Computed values

According to optB86b-vdW, an AbbA BaaB Ga2SSe homobilayer of GaSe-type layers, sequence Se-Ga-Ga-S / S-Ga-Ga-Se from the bottom up (sites lettered from the bottom, anions in capitals) (remark: not checked against measurements) has an interlayer shear mode (SM) frequency for rigid layers of 14.3 cm-1 and an interlayer breathing mode of rigid layers of 28.3 cm-1.